DFT results

r2SCAN+rVV10 run on polar orthorhombic HfO2 (space group 29) with cation-site Sr at 3.12% and compensating O vacancies on 1.56% of the O sublattice, (001)-oriented film at -3% epitaxial strain, biaxial, one Hf31SrO63 special quasirandom structure, uniform switching through the Pbcm phase, oxygen ions passing through the cation planes finished: mean travel of the anions relative to the cations = 0.665 Å, effective charge of an anion over its travel = -1.95 e
r2SCAN+rVV10 run on Pca21-phase ZrO2 doped with 6.25% La and 3.12% Ge (cation-site basis) and containing 1.56% compensating O vacancies (O-site basis), zero stress, single Zr29La2GeO63 SQS cell, homogeneous polarization switching with polar and spacer layers interchanged (remark: includes an atom's hop to another site) finished: mean travel of the anions relative to the cations = 0.458 Å, effective charge of an anion over its travel = -1.98 e
r2SCAN+rVV10 run on polar orthorhombic (Pca21) Hf0.5Zr0.5O2 with Gd on 12.5% of the cation sites and Nb on 12.5% of the cation sites, stress-free, one quasi-random Hf12Zr12Gd4Nb4O64 cell, uniform polarization reversal with the polar and spacer layers swapping roles finished: mean travel of the anions relative to the cations = 0.565 Å, effective charge of an anion over its travel = -1.97 e
r2SCAN+rVV10 run on Al0.75Sc0.25N (wurtzite), Zn content 2.08% and Si content 2.08% of cation sites, zero external stress, single Al34Sc12SiZnN48 SQS cell, concerted ferroelectric switching via layered hexagonal geometry finished: mean travel of the anions relative to the cations = 1.104 Å, effective charge of an anion over its travel = -3.00 e